Simulation summary

A neutral vacancy on the S sublattice (site 3 of 3) in Ta₄MoS₃Se₇ [R3m] (relative to the pure elements, supercell of 45 atoms) was studied in r²SCAN+SOC (remark: doubtful: it includes the strain energy of another functional's geometry), where its E_form equals 2.99 eV.